DFT results

| Crystal | System | Functional | Bond distance between Mn and the ammonia nitrogen [Å] | Shortest Mn–O(aqua) bond length [Å] | d$_{max}$(Mn–OH2) [Å] |
|---|---|---|---|---|---|
| [Mn(NH$_3$)$_2$(H$_2$O)$_4$]3+ (solvent: water) | octahedral, quintet | B3LYP-D4/C-PCM with no outer waters | 2.014 | 2.000 | 2.195 |